Simulation summary

r²SCAN + T-matrix and Boltzmann transport run on C (Fd-3m), Ir on C's site, charge +1, no free-carrier scattering, 1e20 defects/cm³ (remark: this method missed its lab check on dopants that give free carriers) finished: decrease in the lattice contribution to the thermal conductivity at 300 K = 80 %, additional thermal resistivity at 300 K = 1.7 m K/kW
r²SCAN + T-matrix and Boltzmann transport run on 4H-SiC (P63mc), Cu on C's site, 4H polytype, quasi-cubic (k) C site, charge +3, Cu relaxed off the site, no free-carrier scattering, 1e20 defects/cm³, averaged over directions (remark: this method missed its lab check on dopants that give free carriers; the defect's scattering is probably a little low; may not be converged in the phonon mesh) finished: decrease in the lattice contribution to the thermal conductivity at 300 K = 66 %, additional thermal resistivity at 300 K = 4.4 m K/kW
HSE06 (partly with r²SCAN force constants) + T-matrix and Boltzmann transport run on monoclinic hafnia (P21/c), Nb_Hf, charge +1, no free-carrier scattering, 1e20 defects/cm³, averaged over directions (remark: the same calculation in r2SCAN missed its lab check on dopants that give free carriers; the defect's scattering is probably a little low; the host's anharmonic force constants fit less well than usual) finished: decrease in the lattice contribution to the thermal conductivity at 300 K = 4.7 %, additional thermal resistivity at 300 K = 3.8 m K/kW
PBEsol (partly with r²SCAN force constants) + T-matrix and Boltzmann transport run on wurtzite AlN (P63mc), Ga on Al's site, neutral, 1e20 defects/cm³, averaged over directions (remark: the same calculation in r2SCAN missed its lab check) finished: decrease in the lattice contribution to the thermal conductivity at 300 K = 46 %, additional thermal resistivity at 300 K = 2.7 m K/kW